Simulation summary

Al₂O₃ [No. 167], corundum-type structure, in compression along [2-1-10], other stresses relaxed / r²SCAN / shortest Al–O bond length at peak stress among bonds present in the unstrained crystal: 1.76 Å / maximum Al–O bond length at peak stress (bonds as defined in the unstrained crystal): 2.18 Å
Cu [No. 225], silver as a solute on the (100) face, unreconstructed, with the step along [011], on the vicinal (9 -1 1) surface with terraces 11.4 Å wide, one Ag per 7.6 Å of step, with Ag attached to the step as an adatom / GGA-PBEsol (remark: converged only to about 0.04 eV) / WF shift vs. the pristine surface: -0.16 eV